Computed values

* O-precovered Ru(0001) (11.8 O per nm²) with adsorbed C2H6, 1.02 nm² surface supercell: RPBE//rev-vdW-DF2 (remark: the same calculation in rev-vdW-DF2 missed its lab check on clean surfaces) adsorbate binding energy (negative = attractive) 0.15 eV, change in adsorbate binding energy from the clean surface (positive = weakened, negative = strengthened) -0.11 eV
* K single atom on pristine 1T-phase ZrS2 monolayer, free-standing: rev-vdW-DF2 on r2SCAN+rVV10 geometries (remark: not checked against measurements; may not be converged) activation energy for penetration of the sheet from the site where it lands 5.80 eV
* t-phase HfO2 (P42/nmc) with 6.25% Gd (cation-site basis) and 1.56% compensating O vacancies (O-site basis), in-plane lattice fixed to the polar phase's (111) plane at +2% biaxial strain, most stable orientation of this phase, one Hf30Gd2O63 special quasirandom structure: LDA (remark: not checked against measurements; the tetragonal cell is distorted, and is tetragonal only on average) shortest pseudocubic lattice parameter 5.052 angstrom, median of the three pseudocubic lattice parameters 5.067 angstrom, longest pseudocubic lattice constant 5.147 angstrom
* monoclinic HfO2 in P21/c, Cr on Hf's site, in its lowest form at each charge: r²SCAN (remark: the supercell may bias an open shell's anisotropy; not checked against measurements) formation energy sensitivity to equibiaxial tensile strain in the (001) plane for the defect with charge 0, ∂E_form/∂ε 172 meV/%, strain derivative of the defect formation energy under uniaxial tension along [100], charge state 0 27 meV/%
* MoO2(C2H4)F* dissociation into MoO2F* and C2H4* on Mo(110): harmonic transition-state theory on rev-vdW-DF2 (remark: this method missed its lab check on barriers) base-10 logarithm of the forward reaction rate constant in s⁻¹ at 200 °C 7.7, base-10 logarithm of the forward reaction rate constant in s⁻¹ at 300 °C 8.7, base-10 logarithm of the forward reaction rate constant in s⁻¹ at 400 °C 9.5, log10(k_rev/s⁻¹) at 300 °C, per site at unit coverages 5.8
* Na2Si2O5 glass, reaction Na-O + H2O → Na-OH + H-O of one molecule with one Na-O bond, at one 2.2 Å bond picked for a low transition state and for a low product, with the attacked Na bonded to 3 O, and the leaving O to 1 Si and 2 Na at angles of 87° and 145° to the bond: r2SCAN+rVV10 (remark: barely checked against measurements; a learned potential made the glass; other bonds change too; probably about 0.2 eV too low, to judge by coupled cluster on molecules; the search is unsure in glasses with a metal; the product is barely a minimum) ΔE‡ (relative to the separated gas molecule and glass) -1.02 eV, ΔE‡ relative to the molecule's lowest minimum beside the bond 0.25 eV
* InGaZnO4 in the amorphous phase, O atom (bonded to 3 In and 1 Zn at 1.91 to 2.27 Å), defect-free quenched configuration #4: LAK on r2SCAN geometries (remark: such values missed their lab check; a learned potential made the glass) C_Q (e²qQ/h) of ¹⁷O 2.20 MHz
* α-quartz SiO2(0001) with a geminal silanol density of 9.7 nm⁻², etch step (*O)2SiF2 + CF2(g) → (*O)SiF2-CF2-*O (CF2 inserting into the Si-O back bond), 1.44 nm² supercell: HSE06-D3(BJ)//r2SCAN+rVV10 (remark: r2SCAN+rVV10 missed its lab check on barriers; a higher saddle may lie on the way) intrinsic activation barrier (referenced to the adsorbed reactants) 1.25 eV, ΔE_TS vs. isolated reactants 0.81 eV, E_a (reverse) 1.11 eV
* the gas-phase dissociative electron attachment e⁻ + InMe(SMe) → InMe⁻ + SMe: r2SCAN-D4//ωB97X-D3(BJ) (remark: not checked against measurements) thermodynamic threshold (T = 0 K) 1.39 eV
* thermal ALD of RuSi on Ru/Si-terminated CsCl-type RuSi(110) from Ru(Me-amd)2(CO)2, then SiH3Cl, doses: 10 Pa for 2 s then 100 Pa for 10 s, with 5 s purges, Me-amd: N,N'-dimethylacetamidinate: a mean-field microkinetic model on rev-vdW-DF2 (worse than guessing on published processes) (remark: this model missed its lab check; growth from the precursor alone may be false; the model has no sink for the precursor's carbon, so any that stays limits growth; saturation is unsure, as dense layers rebuild the surface; no growth of RuSi, with solid C favoured; that may be false, as this functional puts deposition too far uphill) net Ru GPC at 100 °C 0.00 atoms/nm², net Si GPC at 100 °C 0.00 atoms/nm², net Ru GPC at 200 °C 0.00 atoms/nm², net Si GPC at 200 °C 0.00 atoms/nm²
* Si, Nb_Si, charge -1, spin 1, about Td symmetry, nucleus: Nb with 4 Si at 2.50 Å, part of the defect and with the most spin: r2SCAN on HSE06 geometries (remark: not checked against measurements) eQV_zz/h of the ⁹³Nb nucleus 0.00 MHz
* W (110), bare, MoO2Cl2 adsorbed on a full inhibitor layer of (dimethylamino)trimethylsilane (bound by SiMe3(NMe2) → SiC5H14N* + ½ H2; 2.0 per nm²), supercell area 1.48 nm², p_gas = 10 Pa: transition-state theory on rev-vdW-DF2//r2SCAN+rVV10 (remark: not checked against measurements; with estimated vibrations) log10(θ) at adsorption-desorption equilibrium for the intact molecule, 400 °C, reactions ignored -3.8
* CH4 adsorbate on a bare germanium (100) substrate, p(2×2) buckled-dimer surface, intact molecule, surface coverage 0.78 nm^-2: r2SCAN+rVV10 slab deformation energy 0.00 eV, adsorbate strain energy (distortion/interaction analysis) 0.00 eV, interaction energy (E_int) of the distorted fragments, adsorbate and surface -0.18 eV, non-local van der Waals contribution to the adsorption energy -0.10 eV, ZPE change on adsorption 0.01 eV, harmonic wavenumber of the highest-frequency adsorbate mode 3133 1/cm
* amorphous oxide of In and Zn in the atomic ratio 1:5, O atom (neighbours Zn at 1.94 Å (which has 4 O), In at 2.10 Å (5 O), In at 2.16 Å (5 O), Zn at 2.21 Å (4 O); 2.56 Å from the defect) at interstitial H (charge -1; as H on metal; nearest metals Zn at 1.6 Å, In at 2.1 Å, Zn at 2.6 Å, Zn at 3.2 Å and Zn at 3.2 Å): LAK ΔSCF on r2SCAN geometries (remark: not checked against measurements; a learned potential made the glass; usually not the lowest form at this charge; without the cell's charged background, about 0.2 eV higher per unit of positive charge) O 1s BE shift vs. mean O BE of the defect-free film 0.11 eV
* TiAlN2 in I4_1/amd, Zn_N, alloy with an ordered atomic arrangement: optB86b-vdW on r2SCAN geometries (remark: not checked against measurements) solution energy of Zn relative to bulk Zn and N2 9.21 eV
* aqueous Si–N bond cleavage in Si(NH2)3-NHSi(NH2)3 (Si3N4 cluster model) by H2O with the assistance of H3PO4, plus 3 explicit H2O, etchant conc. 1 M, proceeding associatively: ωB97M-V/SMD//B3LYP-D4 (remark: this method missed its lab check; probably overstates the barrier, as another protonated group would leave first; ωB97M-V's Si-N barriers are far below those from measured etch rates) Δ‡G at 25 °C (greatest increase from the reactants or any preceding local minimum, counting those off the path) 41.3 kJ/mol, common logarithm of the transition-state theory (TST) rate per bond per second in 1 molar etchant at 25 °C 5.6
* β-SiC, B_Si–Va_C, ground-state structure at each charge state q: DD-r2SCAN (remark: not checked against measurements) lowest principal elastic dipole moment at charge +1 and E_F = E_v (positive sign: defect expands the lattice) -15.7 eV, P_2 (principal elastic dipole components ordered P_1 ≤ P_2 ≤ P_3, positive = expansive), q = +1, E_F = E_VBM -15.7 eV, largest elastic dipole eigenvalue at charge +1, Fermi energy at the valence-band maximum (positive if the lattice expands) 2.0 eV
* OH-terminated amorphous TiO2 (4.1 OH nm⁻²), reaction O-H* + SiMe2(NMe2)2 → O-SiMe2(NMe2)* + HNMe2 (SiMe2(NMe2)2 = bis(dimethylamino)dimethylsilane), supercell area 1.46 nm², p_gas = 10 Pa: transition-state theory on r2SCAN+rVV10 (remark: not checked against measurements; one patch of a glass that a learned potential made) k_B T² d ln k_des/dT for the gaseous product at 250 °C 0.52 eV, log₁₀ of the Arrhenius prefactor for desorption of the gaseous reaction product, in s⁻¹, at 250 °C 15.9, log10[k_des(product) (s⁻¹)] at 250 °C 10.8
* OH-terminated amorphous Al2O3 (7.2 OH nm⁻²), reaction [C2H2N3]* + Mo(CO)6 → [C2H2N3]Mo(CO)5* + CO at a full inhibitor layer of 1,2,4-triazole (bound by triazole + OH* → C2H2N3* + H2O; 2.7 per nm²), less one molecule per cell,, 1.11 nm² surface unit cell: ωB97M-V//r2SCAN+rVV10 (remark: not checked against measurements; an unconfirmed saddle; one patch of a glass that a learned potential made; the slab has a lower form) saddle-point energy relative to the isolated reactants 0.83 eV, ΔE‡ (from the adsorbed state) 1.52 eV
* interfacial O in the Cu(111)/N-TiN(111) coincidence interface (N-terminated TiN), 0.66 nm² of interface per solute atom, surface cell ratio 4:3, relative rotation 30°, residual TiN strain -2.4% / -2.4%: r²SCAN (remark: this method missed its lab check; an idealized interface, with no sites tried inside the TiN) change in ideal work of separation per segregant atom, Rice-Wang thermodynamic model, segregant on the Cu fracture surface (negative if embrittling) -1.48 eV, W_sep(segregated) − W_sep(clean), solute on the Cu free surface -0.36 J/m^2
* CH4S in an aqueous medium, singlet; ligand, in any protonation state: methanethiolate: B3LYP-D4/C-PCM with no outer waters largest harmonic wavenumber 3159 1/cm
* reaction in which HF2⁻ cleaves the Ge–N bond of Ge(OH)3-NH2, a model fragment of an oxidised germanium nitride surface, in an aqueous medium, plus 3 explicit H2O, etchant conc. 1 M, proceeding associatively: r2SCAN-D4/SMD//B3LYP-D4 (remark: this method missed its lab check) Gibbs free energy of the product complex relative to the separated reactants at 25 °C -33.2 kJ/mol
* bare monoclinic HfO2(-111), top Hf atom (originally bonded to 6 O) carrying 3 Me2amd (the surface has 3 H on its O atoms; Me2amd = N,N'-dimethylacetamidinate), 1.31 nm² cell: r2SCAN+rVV10 (remark: a state may be metastable; crowded by its periodic images) QTAIM charge of the Hf atom 2.67 e, Q_Bader(ligands, total) -1.95 e, outward shift of the Hf atom 1.65 angstrom, minimum bond length of the Hf atom to the surface 2.00 angstrom, number of remaining Hf–surface bonds 3
* aqueous conversion of [Mn(HPO4)(H2O)5] (octahedral, sextet, ligand bound by 1 phosphoryl O, protonated at phosphoryl O) to [Mn(HPO4)(H2O)4] (trigonal bipyramidal, sextet, ligand bound by 1 phosphoryl O, protonated at phosphoryl O), balanced by liquid water; ligand, in any protonation state: phosphate: LC-ωPBE-D3(BJ)/SMD//B3LYP-D4 with no outer waters (remark: not checked against measurements) standard-state Gibbs free energy change (25 °C) 4.4 kJ/mol